PBE0-D3(BJ) run on gaseous MoH(NMe2)3 (remark: a ground state's spin is unsure) finished: interatomic distance between the central molybdenum atom and the hydrogen atom of the ligand = 1.689 Å, interatomic distance between the central molybdenum atom and the nitrogen atom of the ligand = 1.950 Å, IAO partial charge of the central Mo atom = 1.15 e, Bader charge of the central Mo atom = 1.83 e
ωB97X-D3(BJ) run on the reactant complex of the gas-phase reaction MoH2Cp2 + Si(OH)(OSiH3)3 → MoH(OSi(OSiH3)3)Cp2 + H2, singlet; second reactant: a molecular model of a lone silanol; surface modeled: silica finished: Mo–H distance (bond broken in the reaction) = 1.67 Å, Mayer bond order (MBO) of the Mo–H bond cleaved during the reaction = 0.81, H–O distance (bond broken in the reaction) = 0.98 Å, Mayer bond order (MBO) of the H–O bond cleaved during the reaction = 0.86, Mo–O separation for the bond created by the reaction = 3.61 Å, Mayer bond order of the Mo–O bond formed in the reaction = 0.00
ωB97X-D3(BJ) run on gas-phase reaction MoH2Cp2 + Si(OH)2(OSiH3)2 → MoH(OSi(OH)(OSiH3)2)Cp2 + H2, second reactant: a molecular model of a geminal silanol; surface modeled: silica finished: length of the reacting Mo–H bond in the first reactant = 1.67 Å, Mo–H Mayer bond order in the first reactant (reacting bond) = 0.84, Hirshfeld charge of Mo in the first reactant = 0.35 e, H–O bond length (reacting bond, second reactant) = 0.96 Å, Mayer bond order (MBO) of the reactive H–O bond in the second reactant = 0.93
ωB97X-D3(BJ) run on reactant complex of the gas-phase reaction MoH2Cp2 + Si(OH)(OSiH3)3 → MoHCp2(OH) + SiH(OSiH3)3, singlet; second reactant: a molecular model of a lone silanol; surface modeled: silica finished: Mo–H distance (bond broken in the reaction) = 1.67 Å, Mayer bond order (MBO) of the Mo–H bond cleaved during the reaction = 0.80, Si–O distance (bond broken in the reaction) = 1.62 Å, Mayer bond order (MBO) of the Si–O bond cleaved during the reaction = 1.32, Mo–O separation for the bond created by the reaction = 3.61 Å, Mayer bond order of the Mo–O bond formed in the reaction = 0.00
ωB97X-D3(BJ) run on gaseous MoH(CO)5⁻, singlet, anion of: pentacarbonylhydridomolybdenum finished: Mo–H separation = 1.816 Å, shortest distance from the central molybdenum atom to a ligand carbon atom = 1.991 Å, center-to-ligand d_max(Mo–C) = 2.030 Å, minimum C-Mo-C angle = 90 deg, maximum C-Mo-C angle = 171 deg, smallest C–Mo–H bond angle = 85 deg
ωB97X-D3(BJ) run on ligand redistribution MoO2Br2(g) + AlH3(g) → MoH(O)2Br(g) + AlH2Br(g) finished: d(Mo–H) of the new bond in the first product = 1.70 Å, Mayer bond index for the Mo-H bond formed in the first product = 0.93, net atomic charge of Mo in the first product by Hirshfeld partitioning = 0.83 e, r(Al–Br) for the bond formed in the second product = 2.25 Å, Al–Br Mayer bond order in the second product (new bond) = 1.18, Hirshfeld charge at the Al center of the second product = 0.49 e
PBE0-D3(BJ) run on gaseous MoHI3 finished: interatomic distance between the central molybdenum atom and the hydrogen atom of the ligand = 1.650 Å, interatomic distance between the central molybdenum atom and the iodine atom of the ligand = 2.563 Å, IAO partial charge of the central Mo atom = 0.67 e, Bader charge of the central Mo atom = 1.26 e
ωB97X-D3(BJ) run on the reactant complex of the gas-phase protolysis MoH2Cp2 + HI → MoHCp2I + H2, singlet finished: Mo–H distance (bond broken in the reaction) = 1.68 Å, Mayer bond order (MBO) of the Mo–H bond cleaved during the reaction = 0.80, H–I distance (bond broken in the reaction) = 1.66 Å, Mayer bond order (MBO) of the H–I bond cleaved during the reaction = 0.85, Mo–I separation for the bond created by the reaction = 4.22 Å, Mayer bond order of the Mo–I bond formed in the reaction = 0.05